First-principles data

With rev-vdW-DF2//r2SCAN+rVV10, we obtain for F-covered Ru(0001) at a coverage of 23.8 F atoms/nm², starting from the clean surface (0.76 nm² surface cell) (remark: a rebuilt layer, which a real surface needn't reach; r2SCAN+rVV10 missed its lab check on level shifts) a work function of 7.67 eV and a change in work function from the unmodified surface of 2.44 eV.